Calculated properties

According to B3LYP-D4/C-PCM, the first transition state in the aqueous cleavage of the B-O bond of [B(OH)2F-OSiH3]⁻ (a cluster model of borosilicate glass) by acid hydrolysis with H3O⁺ (3 further explicit waters, etchant at 1 mol/L, dissociative path; at this point: B-O breaks) has a length of the B–O bond to the leaving group of 1.963 angstrom and a magnitude of the imaginary wavenumber of 226 cm^-1.
According to B3LYP-D4/C-PCM, the first intermediate in the aqueous cleavage of the B-O bond of B(OH)2-OSi(OH)3 (a cluster model of borosilicate glass) by H3PO4 (2 further explicit waters, etchant at 1 mol/L, associative path; at this point: adduct) has a length of the B–O bond to the leaving group of 1.459 angstrom.
At the B3LYP-D4/C-PCM level, BF2-OSi(OH)3 in water (before any attack on the bond shown by the dash) shows a length of the B–O bond to the leaving group of 1.337 angstrom.
At the B3LYP-D4/C-PCM level, the first intermediate in the aqueous cleavage of the B-O bond of B(OH)2-OSi(OH)3 (a cluster model of borosilicate glass) by HF (3 further explicit waters, etchant at 1 mol/L, associative path; at this point: adduct) shows a length of the B–O bond to the leaving group of 1.453 angstrom, a length of the new B-F bond of 1.439 angstrom and an angle between the newly bound group and the leaving group at the reaction center of 108 degrees.
According to B3LYP-D4/C-PCM, the second transition state in the aqueous cleavage of the B-O bond of B(OH)2-OPO(OH)2 (a cluster model of borophosphosilicate glass) by acid hydrolysis with H3O⁺ (3 further explicit waters, etchant at 1 mol/L, associative path; at this point: H transfer) has a length of the B–O bond to the leaving group of 1.524 angstrom and a magnitude of the imaginary wavenumber of 522 cm^-1.
At the B3LYP-D4/C-PCM level, the first intermediate in the aqueous cleavage of the B-O bond of BF2-OSi(OH)3 (a cluster model of borosilicate glass) by acid hydrolysis with H3O⁺ (3 further explicit waters, etchant at 1 mol/L, associative path; at this point: adduct) shows a length of the B–O bond to the leaving group of 1.427 angstrom.
According to B3LYP-D4/C-PCM, the first intermediate in the aqueous cleavage of the B-O bond of B(OH)2-OSi(OH)3 (a cluster model of borosilicate glass) by HF with HCl (3 further explicit waters, etchant at 1 mol/L, its parts already together, associative path; at this point: adduct) has a length of the B–O bond to the leaving group of 1.494 angstrom, a length of the new B-F bond of 1.450 angstrom and an angle between the newly bound group and the leaving group at the reaction center of 107 degrees.
At the B3LYP-D4/C-PCM level, the second intermediate in the aqueous cleavage of the B-O bond of B(OH)F-OSi(OH)3 (a cluster model of borosilicate glass) by water (helped by H3PO4) (3 further explicit waters, etchant at 1 mol/L, associative path; at this point: adduct) shows a length of the B–O bond to the leaving group of 1.479 angstrom.
At the ωB97X-D3(BJ) level, the transition state of the gas-phase ligand exchange Rh(acac)3 + BH3 → RhH(acac)2 + BH2OC(CH3)(CHC(CH3)(O)) (singlet path, step 2 of 2; acac: acetylacetonate) shows a r(B–O) for the bond made in the reaction of 1.37 angstrom and a Mayer bond order for the boron–oxygen bond established in the course of the reaction of 1.21.
According to B3LYP-D4/C-PCM, the intermediate in the aqueous cleavage of the B-O bond of B(OH)2-OPO(OH)2 (a cluster model of borophosphosilicate glass) by HF with H3O⁺ (3 further explicit waters, etchant at 1 mol/L, its parts already together, associative path; at this point: adduct) has a length of the B–O bond to the leaving group of 1.507 angstrom, a length of the new B-F bond of 1.414 angstrom and an angle between the newly bound group and the leaving group at the reaction center of 106 degrees.
According to B3LYP-D4/C-PCM, the third transition state in the aqueous cleavage of the B-O bond of B(OH)2-OSi(OH)3 (a cluster model of borosilicate glass) by HF with acetic acid (3 further explicit waters, etchant at 1 mol/L, its parts already together, associative path; at this point: 2 H transfers) has a length of the B–O bond to the leaving group of 1.545 angstrom and a magnitude of the imaginary wavenumber of 872 cm^-1.
According to B3LYP-D4/C-PCM, intermediate 2 of the aqueous B(OH)2-OB(OH)2 + H3PO4 reaction (B-O bond breaking, cluster model of B2O3) (3 further explicit waters, etchant at 1 mol/L, associative path; at this point: adduct) has a length of the B–O bond to the leaving group of 1.633 angstrom.
According to B3LYP-D4/C-PCM, the second intermediate in the aqueous cleavage of the B-O bond of B(OH)2-OSi(OH)3 (a cluster model of borosilicate glass) by HF with HCl (3 further explicit waters, etchant at 1 mol/L, its parts already together, associative path; at this point: adduct) has a length of the B–O bond to the leaving group of 1.626 angstrom, a length of the new B-F bond of 1.401 angstrom and an angle between the newly bound group and the leaving group at the reaction center of 102 degrees.
According to B3LYP-D4/C-PCM, the first intermediate in the aqueous cleavage of the B-O bond of B(OH)2-OPO(OH)2 (a cluster model of borophosphosilicate glass) by water (helped by H3PO4) (3 further explicit waters, etchant at 1 mol/L, associative path; at this point: adduct) has a length of the B–O bond to the leaving group of 1.467 angstrom.
At the B3LYP-D4/C-PCM level, the third transition state in the aqueous cleavage of the B-O bond of B(OH)2-OSi(OH)3 (a cluster model of borosilicate glass) by HF with H3O⁺ (3 further explicit waters, etchant at 1 mol/L, its parts already together, associative path; at this point: B-O breaks and 2 H transfers) shows a length of the B–O bond to the leaving group of 1.956 angstrom and a magnitude of the imaginary wavenumber of 207 cm^-1.
At the B3LYP-D4/C-PCM level, the first transition state in the aqueous cleavage of the B-O bond of B(OH)2-OPO(OH)2 (a cluster model of borophosphosilicate glass) by HF (3 further explicit waters, etchant at 1 mol/L, associative path; at this point: B-F forms and H transfer) shows a length of the B–O bond to the leaving group of 1.424 angstrom, a magnitude of the imaginary wavenumber of 244 cm^-1, a B-F distance (forming bond) of 2.034 angstrom and an angle between the incoming and leaving groups at the reaction center of 95 degrees.
According to B3LYP-D4/C-PCM, the first transition state in the aqueous cleavage of the B-O bond of B(OH)2-OSi(OH)3 (a cluster model of borosilicate glass) by OH⁻ with N(CH3)4⁺ (3 further explicit waters, etchant at 1 mol/L, its parts already together, associative path; at this point: B-O forms and H transfer) has a length of the B–O bond to the leaving group of 1.402 angstrom, a magnitude of the imaginary wavenumber of 240 cm^-1, a B-O distance (forming bond) of 1.923 angstrom and an angle between the incoming and leaving groups at the reaction center of 99 degrees.
At the B3LYP-D4/C-PCM level, the first transition state in the aqueous cleavage of the B-O bond of B(OH)2-OSi(OH)3 (a cluster model of borosilicate glass) by HF with HCl (3 further explicit waters, etchant at 1 mol/L, its parts already together, associative path; at this point: B-F forms and H transfer) shows a length of the B–O bond to the leaving group of 1.395 angstrom, a magnitude of the imaginary wavenumber of 395 cm^-1, a B-F distance (forming bond) of 1.855 angstrom and an angle between the incoming and leaving groups at the reaction center of 101 degrees.
According to B3LYP-D4/C-PCM, the second intermediate in the aqueous cleavage of the B-O bond of B(OH)2-OSi(OH)3 (a cluster model of borosilicate glass) by H2F3⁻ (3 further explicit waters, etchant at 1 mol/L, associative path; at this point: adduct) has a length of the B–O bond to the leaving group of 1.600 angstrom, a length of the new B-F bond of 1.411 angstrom and an angle between the newly bound group and the leaving group at the reaction center of 103 degrees.